HSE06 on r²SCAN geometries gives a Zn atom (neighbours O at 1.92, 1.96, 2.00 and 2.33 Å; nearest metal Zn at 2.93 Å; 1.73 Å from the defect) at an O vacancy (charge +1; the missing O was bonded to 1 In and 2 Zn; nearest metals Zn at 1.7 Å, In at 1.9 Å, Zn at 2.3 Å, In at 3.3 Å and Zn at 3.3 Å) in amorphous InGaZnO4 (cooled at 270 K/ps) (remark: a learned potential made the glass; it may ionize in a larger cell; this form is never the stable one in HSE06) a net s spin on the atom (in its PAW sphere) of 0.013 electrons, a net p spin on the atom (in its PAW sphere) of 0.015 electrons and a net d spin on the atom (in its PAW sphere) of 0.011 electrons.

PBEsol on HSE06 geometries gives a carbon-on-silicon substitution (C(Si)) in alpha-quartz SiO2 [P3221] (charge -1, spin 1/2, about C1 symmetry, nucleus: Si with 4 O at 1.60 to 1.63 Å, 2.9 Å from the atom with the most spin) (remark: this charge is never the stable one) a net spin on the atom (in its Voronoi cell) of 0.026 electrons.

rev-vdW-DF2//r²SCAN+rVV10 gives O on the bare amorphous HfO2 surface (areal density of adsorbates: 0.84 nm⁻²) (remark: not checked against measurements; one small patch, and a learned potential made the glass) an adsorption energy (negative if bound) of -3.08 eV and an adsorption energy (against half a free O2 molecule) of 0.01 eV.

r²SCAN+rVV10 predicts that a free-standing (011) slab of nonpolar orthorhombic (Pbcn) ZrO2 with 8 cation layers (top and bottom surfaces each with 3 H2O added per 38 Å², Miller indices of the 5.0 × 5.6 × 5.2 Å cell) (remark: this method missed its lab check; the Pbcn crystal isn't quite a minimum; rough, as the bare film leaves this phase) has an energy change from the bare film (per H2O taken up, negative if favorable) of -1.533 eV.

r²SCAN+rVV10 gives the reaction C2H5S* → C2H5* + S* at a full inhibitor layer of ethanethiol (bound by EtSH → C2H5S* + ½ H2; 6.3 per nm²) on bare Ru(0001) (1.57 nm² cell) (remark: this method missed its lab check on layers' densities and losses; the products may lie far above their lowest places) a reaction energy (to the adsorbed products) of -0.01 eV.